Calculated properties

| compound | symmetry | theory | remark | formation energy [eV per atom] | lab value |
|---|---|---|---|---|---|
| Al3 Cu3 Rh1 | R3m | PET-OMat-S (machine-learned potential) | - | -0.26 | - |
| niobium disulphide (NbS$_2$) | Pa$\bar{3}$ | r²SCAN+D3(BJ) | - | -0.87 | NbS2 (phase not stated): formation enthalpy -356 kJ/mol (298.15 K) |
| In3Ga3Sb5As | Pm | r²SCAN+D3(BJ) | - | -0.14 | - |
| Sc3As2Se | P63/mmc | WC | doubtful: it includes the strain energy of another functional's geometry | -1.61 | - |
| double perovskite La$_2$FeCoO$_6$ | R$\bar{3}$ | SCAN | doubtful: it includes the strain energy of another functional's geometry | -2.83 | - |
| Au1 Co2 Cu1 N1 | P4/mmm | BEEF-vdW | not the ground state | 0.18 | - |
| PtIn4 | Im-3m | MS-B86bl | - | -0.12 | - |
| MoPdSe4 | P21/c | r²SCAN | - | -0.32 | - |
| H2 O6 P2 Zr1 | P$\bar{3}$m1 | HSE06+D3(BJ) | - | -2.31 | - |
| Ag1 Cs1 Se1 | Cmcm | PET-MAD-S 1.6+D3(BJ) (machine-learned potential) | - | -0.79 | - |
| Au1 Pt3 Sb8 | R$\bar{3}$ | vdW-DF-C09 | doubtful: it includes the strain energy of another functional's geometry | -0.26 | - |
| Au1 Cd3 Sr4 | Pmm2 | GGA-PBEsol | doubtful: it relaxed to a cell whose proportions differ from the given one's by over 8% | -0.39 | - |
| Ba2IrPtIn4 | Amm2 | GGA-PBEsol | - | -0.52 | - |
| La2 Pd4 Pt2 Si1 | C2/m | PET-OMat-S (machine-learned potential) | - | -0.91 | - |
| Al3 Rh2 | P$\bar{3}$m1 | HSE | doubtful: it includes the strain energy of another functional's geometry | -1.02 | - |
| Cd3 Mg1 S3 Se1 | P4/mmm | HSE | doubtful: it includes the strain energy of another functional's geometry | -0.80 | - |
| Ge2 S2 Se8 Sn3 | P3m1 | SevenNet-l3i5+D3(BJ) (machine-learned potential) | - | -0.31 | - |
| Co1 Ni5 Pd1 Pt1 | P4/mmm | LDA | - | 0.02 | - |
| K1 Mn2 S2 | I4/mmm | r²SCAN | - | -0.76 | - |
| C5H4F2OS2 | C2/c | SevenNet-0+D3(BJ) (machine-learned potential) | - | -0.48 | - |
| Co3 In3 Pd2 | P$\bar{6}$2m | GGA-PBEsol | - | 0.07 | - |
| Cs2 Ge2 Pb1 Te4 | C2/m | BEEF-vdW | doubtful: it includes the strain energy of another functional's geometry | -0.53 | - |
| As1 Cs2 P1 Zn2 | P$\bar{6}$m2 | AM05 | doubtful: it includes the strain energy of another functional's geometry | -0.36 | - |
| Al3 Rh2 W1 | P4/mmm | HSE | doubtful: it includes the strain energy of another functional's geometry | -0.81 | - |